Calculated properties

We ran DFT (r2SCAN) on Ga_{Si} (site 1 of 2) in Hf₂MoPtSi₂ (Pmc2₁, orthorhombic) (substituted fraction x = 1/8) and found that its lattice constant a is 3.969 Å, its lattice constant b is 7.686 Å, its lattice constant c is 6.483 Å, its mean distance from the doped site to its 9 nearest neighbours is 2.728 Å and its change in volume per atom is 0.828 %.
We ran hybrid DFT (HSE06) on Pb₂CdSnTe₄ (R3m, rhombohedral) and found that its lattice constant a is 4.510 Å, its lattice constant c is 43.93 Å, its density is 7.442 g/cm³, its mean distance to the nearest neighbour is 3.145 Å and its shortest distance between two atoms is 3.035 Å.